Simulation summary

When orthorhombic MnFe<sub>5</sub>Al<sub>6</sub> (Cmmm) is calculated with PBEsol+DMFT, the largest lasting moment of a d shell in the paramagnet is 2.498 μB and the largest instantaneous moment of a d shell is 2.858 μB.
When the V<sub>F</sub><sup>0</sup> defect in rhombohedral BiCrF<sub>6</sub> (R-3) (32-atom cell) is calculated with GGA-PBEsol, the calculated widest gap near the Fermi level is 0.645 eV and the calculated gap between filled and empty levels is 0.645 eV.
When trigonal Na<sub>2</sub>CdSTe (P3m1) is calculated with DFT-LDA (remark: doubtful: it includes the strain energy of another functional's geometry), the formation energy is -0.87 eV per atom.
We ran vdW-DF-C09 on the N<sub>O</sub> defect (5-fold site) in monoclinic Sr<sub>2</sub>ScNbO<sub>6</sub> (C2/m) (1 in 24) and found that its net spin moment of the cell is 1 μB and its largest spin moment on one atom is 0.623 μB.
We ran r2SCAN meta-GGA on the Sb<sub>Ge</sub> defect in trigonal Mg<sub>3</sub>IrGa<sub>3</sub>Ge<sub>2</sub> (P31m) (1 in 6) and found that its substitution energy is -0.03 eV.
When Au3O4 (P21/c) is calculated with HSE06 hybrid DFT (remark: doubtful: it includes the strain energy of another functional's geometry), the formation energy is 0.17 eV per atom.
When a (10-10) slab of rhombohedral ordered PbS<sub>0.5</sub>Se<sub>0.25</sub>Te<sub>0.25</sub> (R-3m) (3.7 Å film) is calculated with r2SCAN meta-GGA, the surface energy is 0.43 J/m².
When the Cs<sub>K</sub><sup>0</sup> defect in rhombohedral CsK<sub>2</sub>Au<sub>3</sub>Sb<sub>2</sub> (R-3m) (32-atom cell, from the pure elements) is calculated with GGA-PBEsol, the formation energy is 0.07 eV.